| formula | symmetry | case | theory | remark | result | measured |
|---|---|---|---|---|---|---|
| Ra₃Sr₃S₅O | #8 | - | DFT (r2SCAN) | - | formation energy -2.4 eV per atom | - |
| NbSi3C3Sn | Pm | - | DFT (PBEsol) | - | lowest optical phonon at the zone centre (negative if imaginary) 102.7 cm⁻¹ | - |
| ZnCd₂O₃ | #9 | - | DFT (PBEsol) | - | formation energy -1.1 eV per atom | - |
| In₄BSb₅ | #44 | - | PET-OMAD-S (machine-learned potential) | without LO-TO splitting | highest zone-center phonon 518 cm⁻¹ | - |
| YZr₂N₃ | #139 | - | hybrid DFT (HSE06) | - | lowest optical phonon at the zone centre (negative if imaginary) 179.8 cm⁻¹ | - |
| ScHBrI | #186 | at the lattice parameters of YHBrI | r2SCAN+D3(BJ) | - | lowest optical phonon at the zone centre (negative if imaginary) 12.10 cm⁻¹ | - |
| SnSi3 | Pmmn | -3% uniaxial strain along [010] | CAM-B3LYP | - | calculated band gap 3.4 eV | - |
| SrMnGe | #129 | - | PBEsol+SOC | - | magnetic moment 0.7 μB per atom | - |
| Ca₂Co₃Zn | #166 | - | DFT (r2SCAN) | - | density 5.381 g/cm³; mean distance to the nearest neighbour 2.715 Å; lattice constant a 5.084 Å; lattice constant c 13.33 Å; mean distance from the Zn site to its 12 nearest neighbours 2.832 Å | - |
| beta-hafnium molybdate | #15 | - | hybrid DFT (HSE06) | - | calculated band gap 4.4 eV | - |
| KAu | Fm-3m | - | WC | - | calculated band gap 2.3 eV | - |
| CoTlSi | #11 | - | mBEEF | - | volume 16 Å³ per atom | - |
| K₂CdSnS₄ | #5 | - | r2SCAN+D3(BJ)-ATM | - | calculated band gap 2.4 eV | K2CdSnS4 (monoclinic): band gap = 2.2 eV |
| K₂NaIrH₆ | #225 | +1.6% (110) biaxial strain | DFT (LDA) | - | calculated band gap 2.4 eV | - |
| NaTe | #12 | - | DFT (r2SCAN) | - | volume 31 Å³ per atom | - |
| Mg2Cd3S5 | R3m | at 0.5 GPa | DD-r2SCANH | - | calculated band gap 3.4 eV | - |